DFT results

CCSD(T)//ωB97X-D3(BJ) gives the gas-phase ion-pair formation e⁻ + CS → C⁻ + S⁺ + e⁻ (remark: not checked against measurements) a reaction threshold energy from thermochemistry at 0 K of 16.25 eV.
HSE06-D3(BJ)//r2SCAN+rVV10 gives the etch step (*Si)2(*SiH)SiH + I(g) → (*Si)2(*SiH)Si• + HI(g) (I• taking H) on Si(100)-2×1 with the dangling bond of every dimer atom saturated by one H (1.18 nm² supercell) (remark: not checked against measurements; without the halogen atom's spin-orbit coupling) an E_rxn (non-interacting products minus non-interacting reactants) of 0.04 eV.
r2SCAN ΔSCF on r2SCAN+rVV10 geometries gives a surface Ir atom (bonded to 9 Ir, and to Si of the adsorbate; 0.1 Å above the adsorbate-free surface's top heavy atom) beside reacted SiMeCl3 (split into CH3Cl2Si (on Ir) and Cl (on Ir)) on bare Ir(111) (coverage 0.98 per nm²) (remark: its lab check passed, but had no case like this; other products may be lower) an Ir 4f7/2 BE (vs. E_F, one-point calibration to experiment) of 60.53 eV, a binding energy offset of the iridium 4f7/2 photoemission peak from the substrate's own peak of -0.28 eV, an Ir 4f7/2 initial-state shift vs. the substrate line of -0.52 eV and a ΔBE_final(Ir 4f7/2) vs. substrate peak of 0.24 eV.
ωB97M-V//ωB97X-D3(BJ) predicts that the gas-phase dissociative ionization e⁻ + AlMe(NH3) → Al(NH3) + CH3⁺ + 2 e⁻ (remark: not checked against measurements; a structure keeps a stray imaginary mode) has a reaction threshold energy from thermochemistry at 0 K of 12.79 eV.
DFT (r2SCAN) predicts that Cl on Se's site next to Cl on Se's site in 2H-WSe2 (P63/mmc) (2H polytype, at the measured lattice, charge 0, atom: W with 2 Cl at 2.52 to 2.53 Å, 4 Se at 2.55 Å and 2 W at 2.92 Å, 2.5 Å from the defect) has a ground-state q_Bader(W) of 1.08 e and a change in W Bader charge relative to the perfect crystal of 0.00 e.
ωB97X-D3(BJ) predicts that the bimolecular gas-phase insertion step SiH2 + CuI → Cu(SiH2I) has a ΔS_rxn at 298 K and 1 bar of -137.0 J/(mol K) and a zero-point vibrational energy contribution to the heat of reaction of 15.1 kJ/mol.
RPBE//rev-vdW-DF2 gives Ti(N(CH3)2)2Cp(NH) adsorbed on N/Ti-terminated TiN(100) (remark: the same calculation in rev-vdW-DF2 missed its lab check; some starts fell apart, so it may be short-lived) a formation energy w.r.t. Ti(s) + CH4(g) + NH3(g) + H2(g) of 10.14 eV.
RPBE//r2SCAN+rVV10 gives the reaction Cu(acac)2 → Cu(acac)* + acac* (dissociative adsorption) on unpassivated Mo(110) surface (surface cell area 1.12 nm²) (remark: not checked against measurements) a reaction energy from separated reactants to product of -1.88 eV.
r2SCAN+rVV10//rev-vdW-DF2 gives the reaction Ru(C6H6)(chd)* → Ru(chd)* + C6H6* on Ru(0001) (chd: 1,3-cyclohexadiene) (remark: the same calculation in rev-vdW-DF2 missed its lab check; the path may rise further; only an estimate, as no saddle converged) a forward activation barrier from the adsorbed reactant of 1.12 eV and a transition-state energy referenced to the vapour-phase reactant of -1.03 eV.
DFT (r2SCAN) predicts that a Ge dangling bond (backed by two Ge and one O) near the interface of HfO2 on Ge(001) (0.3 Å into the Ge from interface 2, the lower (001) face of Ge against HfO2) (remark: one site in one model; shallow levels aren't counted) has a charge state stable for all Fermi levels in the Ge band gap of -1 e.
PBEsol ΔSCF on r2SCAN geometries predicts that the (v_{Sn} + Nb_{Sn}) complex in rutile SnO2 (charge -3, atom: O with 2 Sn at 1.92 to 1.95 Å, 2.2 Å from the defect) (remark: such values missed their lab check) has a ΔE_B(O 1s) relative to the perfect crystal of -2.44 eV.
RPBE//rev-vdW-DF2 predicts that SiH2F2* ⟶ SiH2F* + F* at the Ni-terminated (100) facet of δ-phase Ni2Si (lattice constants b < a < c) (remark: not checked against measurements) has a reaction energy at infinite separation of the adsorbed species of 0.50 eV.